| Formula | Symmetry | Case | Functional | Plasma energy of the free electrons [eV] |
|---|---|---|---|---|
| SrTlPb | P6₃/mmc | - | r²SCAN, from the optical spectrum | 4.76 |
| Li₃Ge | Fm3̄m | wavelength: 633, thickness: 10 | PBEsol, from the optical spectrum | 5.96 |